With r2SCAN, we obtain for Pb2ZrSnO6 [#99] a calculated smallest direct gap of 3.071 eV. With HSE06@PBE, we obtain for Ge2ZrSnO6 [#38] a calculated smallest direct gap of 2.779 eV. Calculations on SrC2N2S2 [C2/c] with GLLB-SC yield a calculated smallest direct gap of 6.317 eV. Calculations on copper(I) sulfide (Cu2S) [#96] (+1% uniaxial strain along [110], other dimensions held) with r2SCAN yield a calculated smallest direct gap of 1.081 eV. Experiment gives Cu2S (γ) a smallest direct gap of 1.7 eV (film, 300 K, transmission and reflection).